{"formula": "α-cristobalite SiO2(101) with 4.9 single silanols per nm²", "case": "band of the In-O stretch of OH bonded to In (one mode per cell) at the reacting site after the step In-O-H* + HfCl4 → In-O-HfCl3* + HCl (earlier: InMe3 binds at O-H and loses Me as CH4, then H2O replaces the grafted group's Me with OH, releasing CH4 (twice)), 1.6 nm² cell", "xc": "r²SCAN+rVV10", "remark": "such values missed their lab check in r2SCAN+rVV10; the product may have lower forms", "harmonic wavenumber [cm-1]": 574, "harmonic wavenumber with D in place of H [cm-1]": 544}
{"formula": "hydroxylated (-111)-oriented monoclinic HfO2 surface with 2.3 × 10¹⁴ terminal and 2.3 × 10¹⁴ bridging OH per cm²", "case": "band of the Mo-O stretch of O bonded to Mo (one mode per cell) at the reacting site after the step O-H* + O-MoO2Cl* → (O)2MoO2* + HCl (earlier: MoO2Cl2 binds at O-H and loses Cl as HCl), 1.3 nm² per periodic cell", "xc": "r²SCAN+rVV10", "remark": "other bonds also changed, which the equation doesn't show; the product may have lower forms", "mean length of the stretching bonds [Å]": 1.684, "Cartesian force constant between the bond's two atoms (along the bond) [eV/Å²]": 49.9}
{"formula": "Al(Me-amd)(C2H5)2 dissociation on Al-terminated NiAl(100) (Al(Me-amd)(C2H5)2* → Al(C2H5)2* + Me-amd*)", "case": "Me-amd: N,N'-dimethylacetamidinate", "xc": "rev-vdW-DF2", "remark": "this method missed its lab check; a bond is so stretched that an adsorbate may be little more than its pieces", "activation barrier from the adsorbed reactant [eV]": 0.79}
{"formula": "short-circuited RuO2(101)/wz-AlN(0001)/RuO2(101) heterostructure with each electrode terminated by its O plane", "case": "8 cation planes thick, rutile RuO2 strained to fit the film, single domain, polarized from bottom to top, with one N moved from the film's outermost layer into the electrode at the bottom interface, one per 50 Å², neutral cell", "xc": "r²SCAN+rVV10", "remark": "not checked against measurements; an electrode reconstructed; the vacancy moved or changed its form; the defect may be spread over several sites", "distance from the emptied site to the nearest Ru (after relaxation) [Å]": 1.96, "distance from the emptied site to the nearest O (after relaxation) [Å]": 0.75, "distance from the emptied site to the nearest N (after relaxation) [Å]": 2.44, "distance from the emptied site to the nearest Al (after relaxation) [Å]": 2.54, "distance from the moved N to the nearest Ru (after relaxation) [Å]": 1.76, "distance from the moved N to the nearest O (after relaxation) [Å]": 2.57}
{"formula": "the reaction Rh(CH2CHCH2)(CO)2* → Rh(CH2CHCH2)(CO)* + CO* on Rh(111) precovered with 6.0 NH per nm²", "case": "1.01 nm² cell", "xc": "harmonic transition-state theory on RPBE//rev-vdW-DF2", "remark": "the layer rearranges into a higher form than its reference, and a lower one may exist; may be too fast, as any rise to the separated fragments isn't counted", "log10 of the forward rate constant in s⁻¹ (200 °C)": 11.5, "log10 of the forward rate constant in s⁻¹ (300 °C)": 11.7, "log10 of the forward rate constant in s⁻¹ (400 °C)": 11.9, "log10 of the reaction probability per collision from the gas (300 °C, if the layer doesn't block it)": -3.3}
{"formula": "solid Y(C13H28N3)3 (C13H28N3 has SMILES CC(C)N=C([N-]C(C)C)N(C(C)C)C(C)C)", "case": "molecular crystal, sp. gr. P21/c, Z(primitive) = 4, assumed isotypic with the Ce analogue", "xc": "r²SCAN-D4//rev-vdW-DF2", "remark": "the same calculation in rev-vdW-DF2 missed its lab check on differences between like compounds", "static sublimation energy (no vibrations) [kJ/mol]": 153.1, "sublimation enthalpy at 298 K (estimated as the static energy minus 2RT) [kJ/mol]": 148.2, "D4 dispersion part of the static sublimation energy [kJ/mol]": 120.0}
{"formula": "hexagonal NbSi2", "sg": "P6_222, #180", "case": "Cd(i) migration", "xc": "RPBE on r²SCAN geometries", "remark": "not checked against measurements", "migration barrier (along [001]) [eV]": 1.12, "migration barrier (in all three dimensions) [eV]": 1.20, "solution energy at the highest saddle (against bulk Cd) [eV]": 6.45}
{"formula": "hydroxylated m-ZrO2(-111) at a bridging OH coverage of 4.5 nm⁻²", "case": "Zr atom (in C7H12NZr; bonded to H, N and 5 C, and to 2 O of the surface) of the adsorbed product of the step O-Zr(C5H5)(NMe2)2* → O-ZrH(C5H5)(NMe2)* + MeN=CH2 (earlier: ZrCp(NMe2)3 binds at O-H and loses NMe2 as HNMe2), surface concentration Γ = 0.75 nm⁻²", "xc": "PBEsol ΔSCF on r²SCAN+rVV10 geometries", "remark": "not checked against measurements; the product may have lower forms; less sure for a transition metal in a compound", "core-level Zr 3d5/2 binding-energy shift (relative to Zr bonded to 3 N and 5 C in gaseous ZrCp(NMe2)3) [eV]": -0.02}
{"formula": "otherwise clean Si(001)-(2×1) surface", "case": "band of the bend of CH bonded to three Si (2 modes per cell) at the reacting site before the step Cl* + H* → HCl(g) (at the two atoms of one dimer (Si-Cl and C-H)), 2.4 nm² per periodic cell", "xc": "rev-vdW-DF2", "remark": "not checked against measurements", "infrared intensity (per cell, field normal to the surface) [km/mol]": 3.9}
{"formula": "4H-SiC", "case": "Ge-Mg pair (Ge(Si)–Mg(Si)), Si_h–Si_k site pair, M(q = +1) = 3 μ_B, M(q = 0) = 2 μ_B", "xc": "DD-r²SCAN + one-dimensional multiphonon theory with HSE06 coupling", "remark": "the pair isn't bound at some charges; such values missed their lab check badly, and real capture can be far faster", "direct multiphonon capture cross-section at 300 K (hole capture at charge 0) [cm²]": 2.4e-15}
{"formula": "rutile GeO2", "sg": "P4_2/mnm, #136", "case": "migration of the Cl(O)–Va(O) pair, path: the lowest for long-range travel, charge +3", "xc": "PBEsol", "remark": "the pair may not be bound; a rival form or path lies close; not checked against measurements", "lowest principal value of the saddle's elastic dipole less the ground state's orientation average (positive if it expands the crystal) [eV]": -6.3, "middle principal value of the saddle's elastic dipole less the ground state's orientation average (positive if it expands the crystal) [eV]": 4.9, "highest principal value of the saddle's elastic dipole less the ground state's orientation average (positive if it expands the crystal) [eV]": 9.8}
{"formula": "aqueous reaction in which HF breaks the Ge-Ge bond of the Ge model cluster Ge(GeH3)(OH)F-GeH3", "case": "plus 3 explicit H2O, etchant conc. 1 M, proceeding associatively", "xc": "LC-ωPBE-D3(BJ)/SMD//B3LYP-D4", "remark": "this method missed its lab check; ωB97M-V's barriers for Ge and SiGe are far above those from measured etch rates", "Gibbs energy barrier at 25 °C (largest rise from the reactants or any minimum reached first) [kJ/mol]": 158.2, "log10 of the Eyring rate per bond in s⁻¹ (25 °C, 1 mol/L of etchant)": -14.9}